Simulation summary

Crystal, Symmetry, Case, Theory, Remark, Result, observed
hawleyite (CdS), -, "(111) biaxial strain, ε = -2.25%", PBE, -, "hole mass (harmonic mean over directions) 0.301 m_e; energy relative to the unstrained cell 8.342 meV/atom; mean in-plane stress, positive in tension -2.207 GPa", unstrained CdS (P63mc): hole mass 0.8 m_e (density-of-states)
zinc-blende BeSe, F-43m, "-2.25% biaxial strain in the (001) plane, other dimensions held", rSCAN, -, "hole mass (harmonic mean over directions) 0.359 m_e; energy relative to the unstrained cell 11.01 meV/atom; mean in-plane stress, positive in tension -4.660 GPa", -
GaAl3N4, P3m1, -, PBEsol, -, hole mass (harmonic mean over directions) 0.710 m_e, -
BGaP2, "P3m1, No. 156", -, PBEsol+D3, doubtful: the gap is so narrow that the bands may be inverted, hole mass (harmonic mean over directions) 0.325 m_e, -
rock-salt SrTe, Fm-3m, "+1.6% biaxial strain in the (001) plane, other dimensions held", LDA (VWN), -, hole mass (harmonic mean over directions) 0.330 m_e, -
beta-cristobalite O2Si, "I-42d, No. 122", -, WC, -, hole mass (harmonic mean over directions) 3.159 m_e, -
cubic AsB, "F-43m, No. 216", -, optB88-vdW, -, hole mass (harmonic mean over directions) 0.239 m_e, -
O3-NaScO2, R-3m, -, PBEsol, doubtful, hole mass (harmonic mean over directions) 0.963 m_e, -